At the DFT (r2SCAN) level, Sr3LuIrO6 (R-3c) shows a V<sub>zz</sub>(Ir) of 4.31 ×10²¹ V/m², a η of the EFG at Ir of 0.00, an absolute value of eQV_zz/h at the iridium nucleus of 85.0 MHz and a maximum iridium nuclear quadrupole resonance (NQR) frequency of 42.5 MHz. At the DFT (r2SCAN) level, RhPt<sub>6</sub>Cu (P4/mmm) shows a V<sub>zz</sub>(Rh) of 0.29 ×10²¹ V/m². According to r2SCAN with HSE06 band edges, C on Ta's site in B-Ta2O5 (C2/c) (in the growth that favours it most) has a formation energy at the VBM for charge state +3 of -0.84 eV and a formation energy at the VBM for charge state +2 of 0.29 eV. At the r2SCAN with spin–orbit coupling level, ZrCo5 (P6/mmm) shows a MAE per unit volume of 2.38 MJ/m³, a magnetocrystalline anisotropy (MCA) of 0.23 meV per magnetic atom and a magnetocrystalline anisotropy field μ₀H_A of 5.3 T. At the DFT (r2SCAN) level, Ba<sub>8</sub>AuIn<sub>2</sub> (C2/m) shows a net magnetization of 0.00 Bohr magnetons per atom. According to r2SCAN with spin–orbit coupling, electrons as charge carriers in Zr<sub>3</sub>Al<sub>4</sub>C<sub>6</sub> (R-3m) (remark: The undoped crystal's own electrons and holes change the coefficient by 10 μV/K or more up to 10²¹ per cm³ at 300 K, up to 10²¹ at 600 K and up to 10²¹ at 900 K, and the second set's often at heavier doping and lower temperature too. Those values, of which some even have their sign reversed, hang on the overlap, and on giving electrons and holes the same relaxation time. r2SCAN can close a real gap. HSE06 gives these bands no gap) has a highest power factor normalised by the relaxation time at 300 K of 0.041 ×10¹⁰ W/(m K² s). According to DFT (r2SCAN), PdPt2Ge4 (C2/m) has a V<sub>zz</sub>(Pt) of 10.3 ×10²¹ V/m² and a η of the EFG at Pt of 0.70. At the DFT (r2SCAN) level, La<sub>2</sub>AlSi (P2<sub>1</sub>/m) shows an average Bader volume of La of 26.8 Å³, an average Bader volume of Al of 24.5 Å³ and an average Bader volume of Si of 33.3 Å³.